| formula | functional | remark | thermochemical threshold at 0 K [eV] |
|---|---|---|---|
| gas-phase DEA channel VO(NH$_{2}$)$_{3}$ + e⁻ → VO(NH$_{2}$)$_{2}$ + NH$_{2}$⁻ | r2SCAN-D4//ωB97X-D3(BJ) | not checked against measurements | 2.68 |